According to rev-vdW-DF2//r2SCAN+rVV10, BH3 adsorbed on clean Ge(100)-(2×2), primitive cell, buckled dimers (adsorbed as the whole molecule, 0.78 per square nanometre) (remark: the same calculation in r2SCAN+rVV10 missed its lab check; counts from the monomer, though the vapour can be largely dimers) has an adsorption energy (negative if bound) of -1.19 eV.
At the harmonic transition-state theory on rev-vdW-DF2 level, the reaction Ni(tmeda)Cl2* + SiI3* → Ni(tmeda)Cl* + SiClI3* on Ni-terminated δ-Ni2Si(100) (axes b < a < c) (tmeda: tetramethylethylenediamine) (remark: this method missed its lab check on barriers; close to its periodic image, so may depend on the cell's size; only an estimate, as no saddle converged; further bonds break past the saddle) shows a log10 of the forward rate constant in s⁻¹ at 200 °C, per site at unit coverages of 4.2, a log10 of the forward rate constant in s⁻¹ at 300 °C, per site at unit coverages of 5.8, a log10 of the forward rate constant in s⁻¹ at 400 °C, per site at unit coverages of 7.0 and a log10 of the reverse rate constant in s⁻¹ at 300 °C, per site at unit coverages of 6.1.
According to ωB97M-V/C-PCM//B3LYP-D4 with no outer waters, the aqueous-phase conversion of [VO2(OH)2]⁻ to [VO2(H3SiO4)(OH)]⁻ by H4SiO4 with release of H2O (ligand, in any protonation state: silicate) (remark: not checked against measurements, and ωB97M-V/SMD's mean absolute error on binding constants is 8.1 log units) has a log K_eq at 25 °C of 2.8.
At the HSE06 hybrid DFT level, wurtzite-structure AlN containing 4.17 at.% calcium and 2.08 at.% vanadium relative to total cations (no applied stress, one SQS realization with cell contents Al45Ca2VN48) (remark: not checked against measurements) shows an a-axis lattice parameter of 3.135 Å and a lattice constant c of 4.996 Å.
According to HSE06 hybrid DFT, iron in an interstitial position in diamond (C) (charge state +1, 1 unpaired electron) (remark: from a small supercell, whose images affect the defect strongly) has a smallest eigenvalue of the on-site force-constant matrix of Fe of 45.3 eV/Å², an on-site force constant of Fe along the intermediate principal axis of 51.6 eV/Å² and an on-site force constant of Fe along the stiffest direction of 73.3 eV/Å².
According to harmonic transition-state theory on optB88-vdW//rev-vdW-DF2, the reaction Ru(dmbd)(CO)2* → Ru(dmbd)(CO)* + CO* on Ru(0001) (dmbd: 2,3-dimethylbutadiene) (remark: the same calculation in rev-vdW-DF2 missed its lab check on barriers) has a log10(k_1/s⁻¹), forward step, T = 200 °C of 10.9, a log10(k_1/s⁻¹), forward step, T = 300 °C of 11.4, a log10(k_1/s⁻¹), forward step, T = 400 °C of 11.9 and a log10 of the reverse rate constant in s⁻¹ at 300 °C, per site at unit coverages of 8.5.
According to r2SCAN meta-GGA, a tungsten atom occupying a carbon lattice site in 4H-SiC (substitutional site 2b, coordination number 4 with Si ligands, mean bond length at the site 1.88 Å) (remark: the spin is unsure) has a m_loc(W), q = +1, PAW-sphere projection of 0.65 μ_B and a m_loc(W), q = -1, PAW-sphere projection of 0.07 μ_B.
According to optB88-vdW//rev-vdW-DF2, the reaction H2* + O* → OH* + H* on Si-terminated tetragonal MoSi2(112) (remark: the same calculation in rev-vdW-DF2 missed its lab check; the surface itself rearranges) has an activation barrier with respect to the separately adsorbed reactants of 0.85 eV.
At the rev-vdW-DF2//r2SCAN+rVV10 level, the reaction Zn (adatom) + Ga (top layer) → Zn (top layer) + Ga (adatom) (an adatom's exchange into the top layer) on clean GaAs(110) (1.35 nm² cell) (remark: not checked against measurements) shows a Δ_rE of 0.08 eV.
At the DFT (PBEsol) level, layered hexagonal (held flat) AlN with Mg on 4.17% of the cation sites and Ta on 2.08% of the cation sites (stress-free, one quasi-random Al45Mg2TaN48 cell) (remark: not checked against measurements) shows an energy relative to the wurtzite phase of 152.9 meV per formula unit.
According to scalar-relativistic r2SCAN, a free pair of neutral bromine and krypton atoms (lowest state found, referenced to the free atoms) (remark: not checked against measurements) has an E_int at R = 0.7 Å of 636.9 eV, an E_int at R = 0.8 Å of 389.6 eV, an E_int at R = 0.9 Å of 252.8 eV, an E_int at R = 1 Å of 169.7 eV, an E_int at R = 1.1 Å of 115.3 eV and an E_int at R = 1.2 Å of 78.48 eV.
According to r2SCAN meta-GGA, an O vacancy near the interface of amorphous SiO2 on amorphous InGaZnO4 (model 2) (6.6 Å into the amorphous InGaZnO4 from interface 1, total charge +2, reaction: H in the O vacancy + H on a nearby anion → the vacancy + H2) (remark: one path at one site in one model; the end is hardly a minimum; the reactants have a lower arrangement; not checked against measurements) has a reaction energy of 1.29 eV.
At the LAK on r2SCAN geometries level, an O atom (neighbours Ga at 1.85 Å (which has 4 O), Ga at 1.88 Å (4 O), In at 2.12 Å (6 O); 2.48 Å from the defect) at an O vacancy (charge +1; the missing O was bonded to 1 In and 2 Ga; nearest metals In at 2.0 Å, Ga at 2.0 Å, Ga at 3.1 Å, Ga at 3.1 Å and Ga at 3.5 Å) in In-Ga-O in the amorphous phase (In:Ga at. ratio 1:5) (remark: a learned potential made the glass; this form is never the stable one in HSE06) shows a site-projected s spin magnetisation (PAW sphere) of 0.005 electrons and an α minus β p-electron population in the atom's PAW sphere of 0.047 electrons.
According to HSE06 hybrid DFT, an N vacancy near the interface of SiO2 on Si3N4 (3.6 Å into the amorphous Si3N4 from interface 2, at a site bonded to 3 Si) (remark: one site in one model) has a total spin magnetisation in charge state -1 of 0.00 μ_B and a d_min(Si–Si) across the vacancy, q = -1 of 3.03 Å.
According to rev-vdW-DF2, Cl/C54-TiSi2(111) (Si-terminated, 17.6 preadsorbed Si/nm²) (supercell area of 1.36 nm²) (remark: this method missed its lab check on clean surfaces; the surface itself rearranges; the layer rearranges into a lower form than its reference; the layer has a lower arrangement that the search missed; the search may have missed a lower arrangement of the layer) has an adsorption energy E_ads (negative = bound) of -3.91 eV and a ΔE_ads relative to the clean surface (positive = weaker adsorption) of -0.62 eV.
At the r2SCAN+rVV10 level, a free-standing (110) film of 7 cation layers cut from cubic (Fm-3m) HfO2 (bare, held to its symmetry) (remark: not checked against measurements; keeps its phase only while its symmetry is held) shows a surface energy γ (mean of both faces) of 1.9 J m⁻², an energy with respect to the bulk monoclinic (P21/c) phase of 821.4 meV per cation, an E − E_min (E_min: lowest energy found for this film) of 75 meV per cation and an absolute difference in E_vac between the top and bottom surfaces of 0.00 eV.
According to PBEsol ΔSCF on r2SCAN+rVV10 geometries, an N atom (in C4H12NSi; bonded to H, C and Si; accepting an H bond from O) of the adsorbed product of the step O-H* + SiH2(NHtBu)2 → O-SiH2(NHtBu)* + tBuNH2 on amorphous SiO2 surface with OH at an areal density of 4.1 nm⁻² (coverage 0.69 × 10¹⁴ cm⁻²) (remark: not checked against measurements; one small patch, and a learned potential made the glass; the surface is metastable, as it has a lower form; the product may have lower forms) has a core-level N 1s binding-energy shift (relative to N bonded to H, C and Si in gaseous SiH2(NHtBu)2) of 0.69 eV.
At the DFT (PBEsol) level, the band of the Si-Cl stretch of Cl bonded to Si (one mode per cell) at the reacting site before the step SiCl2(g) + Cl* → SiCl3* (at a surface Si atom) on Cl-covered Si(001)-2×1 (2.4 nm² cell) shows a mean internuclear distance r of the bonds taking part in the stretch of 2.062 Å.
According to RPBE on rescaled r2SCAN geometries, a freestanding 0.77 nm thick membrane with (100) surface orientation, made of Ir (space group Fm-3m, #225) (slab of 4 atomic layers, ordered O adlayer (6.7 atoms/nm²) on the top surface) (remark: this method missed its lab check on elements' work functions) has an electron work function W, mean of the top and bottom sides of 5.73 eV.
At the rev-vdW-DF2 level, the reaction TaBr* → Ta* + Br* on N-terminated ε-TaN(10-11) (remark: this method missed its lab check) shows an activation energy (E_a) relative to the adsorbed reactant state of 0.56 eV.
At the r2SCAN meta-GGA level, antipolar orthorhombic (Pbca) Hf0.5Zr0.5O2 doped with 3.12 cat.% Mg, charge-compensated by oxygen vacancies on 1.56% of the O sites (in-plane cell vectors of the polar phase's (111) plane scaled by -1% biaxial strain, own orientation of lowest energy, one special quasi-random Zr16Hf15MgO63 cell) (remark: not checked against measurements) shows an energy relative to the polar orthorhombic Pca2_1 film of -12.9 meV per formula unit.
At the r2SCAN+rVV10 level, rearranged OH-terminated amorphous Al2O3 with 0.9 OH/nm² replaced by Br (1.11 nm² supercell) (remark: one patch of a glass that a learned potential made) shows a HOMO level of the slab's upper half relative to vacuum of -6.22 eV and an E_CBM − E_vac for the slab's top half of -1.98 eV.
At the r2SCAN+rVV10 level, an initially bare In2O3(111) slab in the bixbyite structure with 0.6 O/nm² removed and 2 F added in place of each (1.78 nm² supercell) (remark: from a provisional projection) shows a pre-modification mean ICOHP of the back bonds to O that survive, at surface In that becomes bonded to 1 added F of -3.39 eV and a back-bond strength as mean ICOHP after modification, intact In–O bonds of surface In bonded to 1 added F of -3.53 eV.
At the r2SCAN+rVV10//rev-vdW-DF2 level, CH3C(O)CHC(O)O(ads) on Cu(111) (remark: the same calculation in rev-vdW-DF2 missed its lab check) shows a reaction energy to form it from the gases CH4, H2O and H2 of 5.30 eV.
According to r2SCAN meta-GGA, P on Ga's site in zinc-blende GaAs (space group F-43m) (charge +1, Td symmetry) (remark: the cell may be too small) has an average distance between the defect P and its 4 neighbouring As atoms in a supercell of 64 lattice sites sampled at a single k-point of 2.446 Å and a net μ_spin of 1 μ_B.
At the RPBE//r2SCAN+rVV10 level, the etch step *ReO2 + *O → ReO3(g) (the Re is an adatom, and takes O from the terrace) on Re(0001) with its terrace covered by 1.0 O per nm² (1.05 nm² supercell) (remark: not checked against measurements; the open-shell product is less sure) shows a ΔE_rxn (to separated products) of 3.80 eV, an energy change on desorption of the gaseous product of 3.31 eV and a ΔE_des of the volatile product from its most stable adsorbed configuration located of 3.14 eV.
At the optB88-vdW//rev-vdW-DF2 level, Cp(ads) → cyclo[CCHCHCHCH](ads) + H(ads) on the Al-terminated (110) surface of Al3Ta (remark: the same calculation in rev-vdW-DF2 missed its lab check) shows an activation energy (E_a) relative to the adsorbed reactant state of 1.66 eV.
At the scalar-relativistic MP2 level, a free pair of neutral manganese and thallium atoms (lowest state found, referenced to the free atoms) (remark: not checked against measurements; lacks spin-orbit coupling, which matters here) shows an E_int at R = 1.6 Å of 17.55 eV, an E_int at R = 1.8 Å of 8.104 eV, an E_int at R = 2 Å of 3.733 eV, an E_int at R = 2.2 Å of 1.621 eV, an E_int at R = 2.4 Å of 0.561 eV and an E_int at R = 2.6 Å of 0.075 eV.
According to PBEsol + Landauer transport, P substituting for Cu at the (211) twin boundary in θ-CuAl2 (solute coverage 2.71 atoms/nm²) (remark: the same calculation in r2SCAN missed its lab check on pure metals' clean boundaries; may include another fault beside the boundary; may not be converged) has a solute-induced increase in specific grain boundary resistance of 0.090 fΩ m², a RA of 0.957 fΩ m², a R̄ of 48.6 % and a G/A (Landauer) of 0.5079 ×10¹⁵ S/m².
At the r2SCAN-D4/SMD//B3LYP-D4 with no outer waters level, the aqueous conversion of [Ru(C4H3O6)(H2O)3] (octahedral, doublet, ligand bound by 1 alcohol O and 2 carboxyl O, protonated at alcohol O) to [Ru(C4H4O6)(OH)(H2O)3] (octahedral, doublet, ligand bound by 1 alcohol O and 1 carboxyl O, protonated at alcohol O and carboxyl O) (balanced by liquid water; ligand, in any protonation state: L-tartrate) (remark: not checked against measurements) shows a standard Gibbs energy difference (products − reactants) at 25 °C of 23.8 kJ mol⁻¹.
At the r2SCAN+rVV10 level, AlCl3 adsorbed on AlN(0001) with OH on 3/4 of the top Al atoms and H2O on the remaining 1/4 (adsorbed as the whole molecule, 1.00 per square nanometre) (remark: not checked against measurements; the slab has an unscreened polarization field; counts from the monomer, though the vapour can be largely dimers; the surface is metastable, as it has a lower form; a bond of the surface opens) shows an adsorption energy (negative if bound) of -2.94 eV.
According to ωB97M-V//ωB97X-D3(BJ), the gas-phase dissociation PO(OMe)⁺ → P(OMe) + O⁺ (remark: not checked against measurements; unsure, as CCSD(T) disagrees) has a dissociation energy at 0 K of 10.51 eV.